Calculated properties

1. Li2PbSn in I4/mmm: r2SCAN mass density 6.46 g/cm³, signed distance to the hull of all other phases (positive above) 21 meV per atom, cohesive energy Ec 2.61 eV atom⁻¹, DOS(EF) 0.33 per eV per atom
2. OPdTi3 in Pm-3m: r2SCAN mass density 6.49 g/cm³, signed distance to the hull of all other phases (positive above) 39 meV per atom, cohesive energy Ec 5.59 eV atom⁻¹, DOS(EF) 0.75 per eV per atom
3. CsCuF6 in R-3: r2SCAN+rVV10 mass density 4.15 g/cm³, signed distance to the hull of all other phases (positive above) 26 meV per atom, cohesive energy Ec 2.96 eV atom⁻¹
4. RhS2 (rhodium disulfide) in Pa-3: PBEsol mass density 6.11 g/cm³, DOS(EF) 0.76 per eV per atom
5. B2BaO6Sn in Pa-3: r2SCAN+rVV10 mass density 5.31 g/cm³, cohesive energy Ec 6.11 eV atom⁻¹
6. Ac2Se3SnTe4 in Ama2: r2SCAN+rVV10 mass density 7.12 g/cm³, signed distance to the hull of all other phases (positive above) 6 meV per atom, cohesive energy Ec 4.19 eV atom⁻¹, DOS(EF) 0.16 per eV per atom
7. α-TiNBr in Pmmn: r2SCAN+D4 mass density 4.25 g/cm³
8. OsTcV2 in Fm-3m: r2SCAN mass density 11.93 g/cm³, signed distance to the hull of all other phases (positive above) -15 meV per atom, cohesive energy Ec 6.35 eV atom⁻¹, DOS(EF) 0.76 per eV per atom
9. Ag2Hf in I4/mmm: PBEsol mass density 12.16 g/cm³, DOS(EF) 0.59 per eV per atom
10. CN in Pnnm: r2SCAN mass density 3.51 g/cm³, signed distance to the hull of all other phases (positive above) 404 meV per atom, cohesive energy Ec 5.81 eV atom⁻¹
11. INNa2O3 in R32: r2SCAN mass density 2.88 g/cm³, signed distance to the hull of all other phases (positive above) 28 meV per atom, cohesive energy Ec 3.49 eV atom⁻¹
12. HgK2O4Ti in Amm2: r2SCAN+rVV10 mass density 5.14 g/cm³, signed distance to the hull of all other phases (positive above) 120 meV per atom, cohesive energy Ec 4.38 eV atom⁻¹
13. BiLiS2 in Pnma: r2SCAN mass density 4.90 g/cm³, signed distance to the hull of all other phases (positive above) 12 meV per atom, cohesive energy Ec 3.28 eV atom⁻¹
14. RbSiH3 (rubidium silanide) in R3m: r2SCAN+rVV10 mass density 1.94 g/cm³, signed distance to the hull of all other phases (positive above) 79 meV per atom, cohesive energy Ec 2.70 eV atom⁻¹
15. AgScTe4 in P2_1/c: r2SCAN mass density 6.17 g/cm³, signed distance to the hull of all other phases (positive above) 41 meV per atom, cohesive energy Ec 3.25 eV atom⁻¹, DOS(EF) 0.15 per eV per atom
16. ordered Sr0.75Ca0.25 in Pm-3m: PBEsol mass density 2.57 g/cm³, DOS(EF) 1.32 per eV per atom
17. BaGa4O7 in C2/c: r2SCAN+rVV10 mass density 4.93 g/cm³, signed distance to the hull of all other phases (positive above) 45 meV per atom, cohesive energy Ec 5.19 eV atom⁻¹
18. Sc2Cr3O12 (scandium chromate) in Ia-3d: r2SCAN mass density 2.88 g/cm³, signed distance to the hull of all other phases (positive above) 39 meV per atom, cohesive energy Ec 5.47 eV atom⁻¹
19. Ga2GeSb2Te5 in P-3m1: r2SCAN+rVV10 mass density 5.85 g/cm³, signed distance to the hull of all other phases (positive above) 16 meV per atom, cohesive energy Ec 3.04 eV atom⁻¹, DOS(EF) 0.00 per eV per atom
20. Cu3NbSe3Te in R3m: r2SCAN mass density 5.69 g/cm³, signed distance to the hull of all other phases (positive above) -1 meV per atom, cohesive energy Ec 4.04 eV atom⁻¹
21. CaFe2P2 in I4/mmm: r2SCAN mass density 4.43 g/cm³, signed distance to the hull of all other phases (positive above) -48 meV per atom, cohesive energy Ec 4.39 eV atom⁻¹, DOS(EF) 0.11 per eV per atom
22. ordered In0.5Ga0.5S in I4/mcm: r2SCAN+rVV10 mass density 4.52 g/cm³, signed distance to the hull of all other phases (positive above) 92 meV per atom, cohesive energy Ec 3.61 eV atom⁻¹
23. permingeatite (Cu3SbSe4): r2SCAN mass density 5.76 g/cm³, signed distance to the hull of all other phases (positive above) -13 meV per atom, cohesive energy Ec 3.28 eV atom⁻¹, DOS(EF) 0.24 per eV per atom [expt.: density = 6 g/cm³ (298 K, pycnometric)]
24. PbBi2HgTe4 in R-3m: r2SCAN+rVV10 mass density 7.93 g/cm³, signed distance to the hull of all other phases (positive above) 41 meV per atom, cohesive energy Ec 2.62 eV atom⁻¹